Simulation summary

- tetragonal Mo2Ti2CN (I-4m2), pressure: 12 GPa: r²SCAN N(E) within ~0.2 eV of E_F 0.735 states/eV per atom
- α-W2C (P-3m1), -1.6% biaxial strain in the (0001) plane: GGA-PBEsol N(E) within ~0.2 eV of E_F 0.485 states/eV per atom, average Fermi velocity 7.118 10⁵ m/s, E_strained − E_unstrained 8.745 meV atom⁻¹, mean biaxial stress (tension positive) -7.244 GPa
- D022 Al3Nb: revPBE N(E) within ~0.2 eV of E_F 0.131 states/eV per atom
- cubic BiAgLi2 (F-43m), under uniaxial strain of +0.5% in the [001] direction: r²SCAN N(E) within ~0.2 eV of E_F 0.020 states/eV per atom, E_strained − E_unstrained 0.008 meV atom⁻¹, stress along the uniaxial loading direction (positive for tension) 0.055 GPa
- tetragonal SiPt (I-4m2): DFT-LDA N(E) within ~0.2 eV of E_F 0.463 states/eV per atom, average Fermi velocity 7.497 10⁵ m/s
- rhombohedral PdNi (R-3m), pressure: 3 GPa: AM05 N(E) within ~0.2 eV of E_F 1.608 states/eV per atom, average Fermi velocity 2.914 10⁵ m/s, spin polarization ratio near the Fermi energy -76.23 %, maximum local spin moment 0.805 Bohr magnetons
- orthorhombic Ni3Pt3Fe2 (Cmmm): r²SCAN N(E) within ~0.2 eV of E_F 0.525 states/eV per atom, spin polarization ratio near the Fermi energy -53.68 %, maximum local spin moment 3.549 Bohr magnetons
- tetragonal Na2Mg3P2S (P4/mmm): r²SCAN N(E) within ~0.2 eV of E_F 0.167 states/eV per atom